Computed values

We ran ωB97X-D3(BJ) on gaseous B(CF3)2⁺ (singlet, rearranged, cation of: bis(trifluoromethyl)boron) and found that its shortest B–C distance is 1.718 angstrom.

When a cobalt atom occupying an aluminum lattice site in CuAl (C2/m) (Al(2d) site, cell angle β = 125°) is calculated with DFT (r2SCAN) (remark: not checked against measurements; it's magnetic in only some functionals), the relative formation energy of Co (most stable site = 0) under extreme Cu-rich conditions, at which a native defect forms at no energy cost is 0.99 eV, the relative formation energy of Co (most stable site = 0) under extreme Al-rich conditions, at which a native defect forms at no energy cost is 1.89 eV and the E_f − E_f,min for Co sites at mid-range chemical potentials is 1.44 eV.

We ran DFT (r2SCAN) on an O atom (bonded to 2 In and 2 Ga at 1.89 to 2.24 Å) in amorphous In-Ga-O with In:Ga = 1:2 (defect-free, melt-quenched sample 2) (remark: such values missed their lab check; a learned potential made the glass; the sign means little, as η is near 1) and found that its ¹⁷O quadrupolar coupling constant C_Q is 2.40 MHz and its asymmetry parameter of the nuclear quadrupole interaction is 0.92.

We ran one-shot HSE06 on r2SCAN+rVV10 orbitals and geometries on an unsupported 5-cation-layer HfO2 (101) slab cleaved from the tetragonal P42/nmc phase (indexing cell 3.6 Å × 3.6 Å × 5.2 Å, HCl uptake of 3 per 45 Å² per side) (remark: not checked against measurements; it may have no barrier to the lower form; some molecules are loosely bound and turn easily; sensitive to the arrangement of H; only metastable; the k-mesh can miss a band edge) and found that its mean ionization potential (IP) of the top and bottom surfaces is 8.55 eV, its χ (mean of both faces) is 2.75 eV and its calculated electronic band gap (counting any surface states) is 5.80 eV.

When a beryllium atom occupying a silicon lattice site in alpha-quartz SiO2 (net spin moment: 0 μB for charge 0, 1 μB for charge -1) is calculated with HSE06 + one-dimensional multiphonon theory (remark: the spin is unsure; a lower electronic state was found; one vibration describes it poorly; from an extrapolated curve; such values missed their lab check badly, and real capture can be far faster), the electron-capture cross section of the 0 charge state at 300 K, direct multiphonon process is 5.2e-18 cm², the electron-capture cross section of the 0 charge state at 150 K, direct multiphonon process is 5.6e-18 cm², the electron-capture cross section of the 0 charge state at 450 K, direct multiphonon process is 5e-18 cm², the electron trapping coefficient at 300 K via direct multiphonon emission, trap charge state 0 prior to capture is 8.6e-11 cm³/s and the E_a of the electron capture cross section around 300 K, defect initially in charge state 0 is 0.00 eV.

We ran rev-vdW-DF2 on r2SCAN+rVV10 geometries on one H2O molecule in ZrO2 (amorphous) (remark: not checked against measurements; a learned potential made the glass; for the intact gas, which may also react with the glass) and found that its binding energy at the deepest site in the host (free gas as zero, negative if bound, median across 5 cells) is -0.70 eV.

When acetylacetone (enol) adsorbed on bare cubic TaN(100), distorted (0.65 intact molecules per nm²) is calculated with RPA@PBEsol//r2SCAN+rVV10 (remark: not checked against measurements; the thin slab distorts; the surface is metastable, as it has a lower form; at best metastable, as a reacted form is lower in r2SCAN+rVV10), the adsorption energy E_ads (negative = exothermic) is -3.14 eV.

We ran DD-r2SCAN on Ta on Al's site in wurtzite AlN (P63mc) (in its lowest form at each charge) (remark: not checked against measurements) and found that its relaxation volume at charge +2, Fermi level at the top of the valence band is 6.4 Å3, its Ω_rel for q = +2 with E_F at the conduction-band minimum is 20.4 Å3, its dE_f/dε_∥ ((001) biaxial strain, tension positive, charge state +2, E_F = E_VBM) is 17 meV/% and its first derivative of the defect formation energy with respect to tensile strain, [100] uniaxial stress, q = +2, Fermi level pinned at the top of the valence band is 6 meV/%.

We ran DFT (r2SCAN) on aluminum at the coincidence-lattice interface of molybdenum (110) with the titanium-terminated (111) face of TiN (solute replacing the most compressed Mo atom, one per 0.98 nm², 14:13 surface-cell coincidence, 0.8° rotation, strain on TiN 0.2% and -2.7%) (remark: not checked against measurements; an idealized interface, with no sites tried inside the TiN) and found that its segregation energy relative to a substitutional site in bulk Mo (negative = favorable segregation) is 0.21 eV.

We ran ωB97X-D3(BJ) on the saddle point for the gas-phase Ir(CH2CHCH2)(CO)3 + Al(CH3)3 → Ir(CH3)(CO)3 + Al(CH2CHCH2)(CH3)2 ligand-exchange reaction (on the singlet potential energy surface) and found that its forming Al–C bond length is 2.15 angstrom and its Mayer bond order between the bond-forming Al and C atoms is 0.74.

We ran r2SCAN-D4//ωB97X-D3(BJ) on dissociative electron attachment to gas-phase FeCl(CO) yielding Cl⁻ and Fe(CO) (remark: not checked against measurements; a ground state's spin is unsure) and found that its thermochemical reaction threshold ΔE(0 K) is 1.29 eV.

When an O atom (bonded to 2 In and 2 Zn; 3.04 Å from the defect) at an O vacancy (charge 0; the missing O was bonded to 3 In and 1 Zn; nearest metals Zn at 1.5 Å, In at 2.0 Å, In at 2.4 Å, In at 2.7 Å and In at 3.4 Å) in amorphous indium gallium zinc oxide with an atomic ratio of In:Ga:Zn = 3:1:2 is calculated with LAK on r2SCAN geometries (remark: such values missed their lab check; a learned potential made the glass; includes a lasting rearrangement of the glass), the ¹⁷O quadrupolar coupling constant C_Q is 2.80 MHz.